Computed values

CoRuSiP [#31]
functional: r²SCAN
total magnetic moment per atom: 0.0 Bohr magnetons per atom

NdGeC6 [#191]
functional: r²SCAN+D4
remark: 4f moments left out
total magnetic moment per atom: 0.0 Bohr magnetons per atom

B3C3N2 [#187]
functional: r²SCAN
total magnetic moment per atom: 0.0 Bohr magnetons per atom

NiMoN2 [#194]
functional: r²SCAN
total magnetic moment per atom: 0.0 Bohr magnetons per atom

MgSO4 [#167]
functional: r²SCAN
total magnetic moment per atom: 0.0 Bohr magnetons per atom

W3Si5B [#63]
functional: r²SCAN
total magnetic moment per atom: 0.0 Bohr magnetons per atom

Ca6CoCr5O24 [#119]
functional: r²SCAN+U
remark: the magnetic order is undecided
total magnetic moment per atom: 0.0 Bohr magnetons per atom

ReCo3Al4 [#166]
functional: r²SCAN
total magnetic moment per atom: 0.0 Bohr magnetons per atom

SrMgSn2O6 [#146]
functional: r²SCAN+rVV10
total magnetic moment per atom: 0.0 Bohr magnetons per atom

KNi4P3 [P4/mmm]
functional: r²SCAN
total magnetic moment per atom: 0.0 Bohr magnetons per atom

PrHg3Te [#63]
functional: r²SCAN
remark: 4f moments left out
total magnetic moment per atom: 0.0 Bohr magnetons per atom

Cu7O8 [C2/m]
functional: r²SCAN+U+rVV10
total magnetic moment per atom: 0.0 Bohr magnetons per atom

Cu6IrO8 [P-1]
functional: r²SCAN
total magnetic moment per atom: 0.1 Bohr magnetons per atom

TlIn3Ge4O14 [R-3m]
functional: r²SCAN
total magnetic moment per atom: 0.0 Bohr magnetons per atom

FeAlSi [Fdd2]
functional: r²SCAN
total magnetic moment per atom: 0.3 Bohr magnetons per atom

CaLaTe2 [#123]
functional: r²SCAN+rVV10
total magnetic moment per atom: 0.0 Bohr magnetons per atom